Calculated properties

Calculations on the (100) surface of CoF2 (P42/mnm) (ending in F over Co, from the bulk band edges) with HSE yield an electron affinity of 3.21 eV.
With HSE, we obtain for the (100) surface plane of Sn<sub>3</sub>Ba<sub>4</sub>O<sub>10</sub> (Cmce, no. 64) (terminated by half a plane of O over 2 O and Ba<sub>4</sub>Sn<sub>3</sub>O<sub>4</sub>, from the bulk band edges) an electron affinity of 2.38 eV.
With r²SCAN, we obtain for the (100) surface of Ca2Sn3O8 (C2/m) (ending in Ca over 4 O, from the bulk band edges) an electron affinity of 1.26 eV.
With r²SCAN, we obtain for the (010) surface plane of valentinite (antimony(III) oxide) (terminated by O over Sb, from the bulk band edges) an electron affinity of 3.44 eV.
Calculations on the (001) surface of Ca2B6O11 (P21/c) (ending in BO (out of BO2) over B, O (out of BO2), O, BO, BO, CaO2, 2 O, BO, Ca, BO, BO, Ca, BO, 2 O, CaO2, BO, BO, O and BO2, from the bulk band edges) with HSE yield an electron affinity of 1.14 eV.
With HSE, we obtain for the (100) surface plane of Zn<sub>4</sub>RhSc (F-43m, no. 216) (terminated by 2 Zn over Sc, from the bulk band edges) an electron affinity of 3.71 eV.
With HSE, we obtain for the (100) surface plane of Ag<sub>2</sub>VO<sub>8</sub>P<sub>2</sub> (P2<sub>1</sub>/c, no. 14) (terminated by O (out of AgO) over Ag (out of AgO) and OP, from the bulk band edges) an electron affinity of 4.28 eV.
Calculations on the (11-2) surface plane of C<sub>3</sub>H<sub>5</sub>LiO<sub>4</sub> (P2<sub>1</sub>/c, no. 14) (terminated by H (out of Li<sub>2</sub>H<sub>5</sub>CO) over Li<sub>2</sub>H<sub>4</sub>CO (out of Li<sub>2</sub>H<sub>5</sub>CO) and HO<sub>3</sub>, from the bulk band edges) with HSE yield an electron affinity of 0.74 eV.